Calculated properties

## intermetallic TaNb$_2$W$_4$Al in P4/mmm, tetragonal
DFT-PBEsol results
density of states within about 0.2 eV of the Fermi energy: 0.855 states/eV per atom

## niobium vanadium nitride Nb$_3$V$_2$N$_5$ in R$\bar{3}$m, rhombohedral
DFT-PBE results
density of states within about 0.2 eV of the Fermi energy: 0.609 states/eV per atom

## rock-salt InN in Fm-3m, +1.5% biaxial strain in the (001) plane, other dimensions held
DFT-PBE results
remark: doubtful
density of states within about 0.2 eV of the Fermi energy: 0.028 states/eV per atom

## NbWSe4 in P-6m2, +3.6% biaxial strain in the (0001) plane, other dimensions held
DFT-r2SCAN results
density of states within about 0.2 eV of the Fermi energy: 0.474 states/eV per atom